Calculated properties

crystal  space group  system  functional  remark  superconducting T_c at 0.1 holes/atom (r2SCAN) [K]  T_c (anisotropic, r2SCAN, 0.1 holes/atom) [K]  e-ph coupling parameter for 0.1 doped holes per atom using the r²SCAN functional  logarithmic average frequency of the Eliashberg function α²F(ω) from r2SCAN with 0.1 doped holes per atom [meV]  measured
AsBeP  #33  carriers: holes, per-atom: 0.1  DFT (r2SCAN)  the doped crystal may be unstable  36.3  36.3  1.62  20.2  -
CdHgLi2Rb2S4  #115  carriers: holes, per-atom: 0.1  DFT (r2SCAN)  -  0.0  0.0  0.26  10.6  -
chalcopyrite BeGeN2  -  carriers: holes, per-atom: 0.1  DFT (r2SCAN)  -  2.7  2.8  0.41  54.0  -
Ge2S2Sb2Se2Te  #164  carriers: holes, per-atom: 0.1  DFT (r2SCAN)  the doped crystal may be unstable  21.5  21.3  2.29  9.6  -
chalcopyrite AlGaN2  -  carriers: holes, per-atom: 0.1  DFT (r2SCAN)  -  0.1  0.1  0.29  38.6  -
MgCdP4  F222  carriers: holes, per-atom: 0.1  DFT (r2SCAN)  -  6.7  7.3  0.81  13.2  -
TlAgTe  Pnma  carriers: holes, per-atom: 0.1  DFT (r2SCAN)  -  0.6  0.6  0.49  4.9  -
AlSb  #223  carriers: holes, per-atom: 0.1  DFT (r2SCAN)  the doped crystal may be unstable  1.3  1.3  0.55  8.7  -
HScSe  #187  carriers: holes, per-atom: 0.1  DFT (r2SCAN)  -  13.5  14.3  0.79  27.9  -
chalcopyrite GaLiTe2  #122  carriers: holes, per-atom: 0.1  DFT (r2SCAN)  -  2.4  2.5  0.81  5.1  -
zincblende CSi  -  carriers: holes, per-atom: 0.1  DFT (r2SCAN)  -  1.7  1.7  0.38  58.7  CSi (3C, F-43m): superconducting temperature 1.4 K (heavily boron-doped bulk, effective B concentration above 1e21 cm-3, approximate)
Li2SrS2  Pnma  carriers: holes, per-atom: 0.1  DFT (r2SCAN)  -  0.2  0.2  0.33  16.9  -
NaCl-type NNd  -  carriers: holes, per-atom: 0.1  DFT (r2SCAN)  -  3.5  5.7  0.52  23.4  -
Se2Si7  #119  carriers: holes, per-atom: 0.1  DFT (r2SCAN)  -  0.0  0.0  0.22  11.4  -